the reaction Rh(CH3CH(CH2)CH3)F* → Rh(CH3CH(CH2)CH3)* + F* on Al/Rh-terminated RhAl(110); rev-vdW-DF2; d_TS(Rh-F), breaking bond 2.76 Å; imaginary frequency of the transition state (magnitude, rigid slab) 116 1/cm; Bader charge on the adsorbate in the transition state (net) -1.39 e; zero-point vibrational energy correction to the forward reaction barrier 0.01 eV
RhF6_ads + BH2_ads → RhF5_ads + BH2F_ads over Rh(111); rev-vdW-DF2 (remark: further bonds break past the saddle); d_TS(Rh-F), breaking bond 2.07 Å; transition-state F–B distance for the bond being formed 1.99 Å; imaginary frequency of the transition state (magnitude, rigid slab) 268 1/cm; Bader charge on the adsorbate in the transition state (net) -1.04 e; zero-point vibrational energy correction to the forward reaction barrier 0.01 eV
the reaction RhF4* → RhF3* + F* on Si-terminated MnP-type RhSi(011) (axes b < a < c); rev-vdW-DF2 (remark: the saddle is mainly another motion than the bond's breaking; further bonds break past the saddle); d_TS(Rh-F), breaking bond 2.17 Å; imaginary frequency of the transition state (magnitude, rigid slab) 12 1/cm; Bader charge on the adsorbate in the transition state (net) -1.91 e; zero-point vibrational energy correction to the forward reaction barrier -0.01 eV